Computed values

Calculations on Ba1 Mg2 Si2 (I4/mmm) with MS2 (remark: doubtful: it includes the strain energy of another functional's geometry) yield a formation energy of -0.36 eV per atom. Calculations on Ga1 O1 P1 Zn1 (Pca21) with DFT-PBEsol yield a formation energy of -0.86 eV per atom. Calculations on Bi1 Cl1 In1 La1 S4 (Cm) with DFT-r2SCAN yield a formation energy of -1.36 eV per atom. With MS0, we obtain for Cd2 Hg1 Te6 Zn3 (P3m1) (remark: doubtful: it includes the strain energy of another functional's geometry) a formation energy of -0.39 eV per atom. Calculations on Br2 I4 Rb2 Th1 (C2/m) with r2SCAN+D3(BJ)-ATM+SOC yield a formation energy of -1.96 eV per atom. Calculations on B1 Ca1 O3 (P1) with LAK (remark: doubtful: it includes the strain energy of another functional's geometry) yield a formation energy of -2.65 eV per atom. Calculations on Mg1 Se4 Tl2 (R-3m) with r2SCAN+rVV10 (remark: doubtful: it includes the strain energy of another functional's geometry) yield a formation energy of -0.58 eV per atom. With PET-MAD-S 1.6 (machine-learned potential), we obtain for P1 Ru1 V1 (F-43m) a formation energy of -0.61 eV per atom. With r2SCAN+D3(BJ), we obtain for MoP2 (C2/m) a formation energy of -0.57 eV per atom. With DFT-r2SCAN, we obtain for N1 Sc1 Ti2 (Cmmm) a formation energy of -1.04 eV per atom. Calculations on Mo1 N1 Sc1 Sn1 (P-3m1) with DFT-r2SCAN yield a formation energy of -0.73 eV per atom. Calculations on B4PAsSb2 (I-42m) with r2SCAN+D3(BJ) (remark: doubtful: it includes the strain energy of another functional's geometry) yield a formation energy of 0.10 eV per atom. With DFT-HSE06, we obtain for As3 Cd1 Fe1 Sb1 Sn2 (Cm) (remark: not the ground state; doubtful: it includes the strain energy of another functional's geometry) a formation energy of -0.11 eV per atom. Calculations on Bi1 Br6 Cd1 In1 (P312) with r2SCAN+SOC yield a formation energy of -0.96 eV per atom. Calculations on ZrW2SSe5 (P3m1) with DFT (LDA) (remark: doubtful: it includes the strain energy of another functional's geometry) yield a formation energy of -0.67 eV per atom. Calculations on Bi1 Cl1 I5 In2 K1 (P1) with DFT-PBEsol yield a formation energy of -0.85 eV per atom. With DFT-r2SCAN, we obtain for Ir1 Rh1 Ti2 (Fm-3m) a formation energy of -0.85 eV per atom. With DFT-r2SCAN, we obtain for Fe4 Nb5 Pd2 Ti1 (I4/mmm) a formation energy of -0.04 eV per atom. Calculations on ordered PbMgSe0.5S0.5Te (Pm) with N12 yield a formation energy of -0.60 eV per atom. With DFT-PBEsol, we obtain for P1 Pd1 Sr1 (P-6m2) a formation energy of -1.03 eV per atom. With optB88-vdW, we obtain for Nb3 Ni1 Pd2 Ti6 (Cmmm) (remark: doubtful: it includes the strain energy of another functional's geometry) a formation energy of -0.29 eV per atom. Calculations on La3 Mg2 Zn1 (Cmmm) with DFT-PBEsol yield a formation energy of -0.15 eV per atom. Calculations on Mg5ZnO6 (P-4m2) with mBEEF yield a formation energy of -2.65 eV per atom. With PET-MAD-S 1.6+D3(BJ) (machine-learned potential), we obtain for ordered InP0.6As0.4 (Imm2) a formation energy of -0.36 eV per atom. Calculations on TaIrSi (F-43m) with RPA@r2SCAN yield a formation energy of -0.71 eV per atom. Calculations on ordered InP0.25As0.25Sb0.5 (I-42m) with MACE-MPA-0 (machine-learned potential) yield a formation energy of -0.15 eV per atom. With DFT (LDA), we obtain for Pd5 Te1 Y1 (P4/mmm) a formation energy of -0.63 eV per atom. Calculations on B1 Ba2 Br1 O3 (P321) with DFT (LDA) yield a formation energy of -2.88 eV per atom. With DFT-HSE06, we obtain for Li2 Ti1 (P6/mmm) a formation energy of 0.41 eV per atom. With PET-OMat-S (machine-learned potential), we obtain for AgPbInS3 (Cm) a formation energy of -0.41 eV per atom. With BLYP, we obtain for ZrTiN2 (P-6m2) (remark: doubtful: it includes the strain energy of another functional's geometry) a formation energy of -1.72 eV per atom. Calculations on Sr2Cu3Ge (R-3m) with MACE-MPA-0 (machine-learned potential) yield a formation energy of -0.10 eV per atom.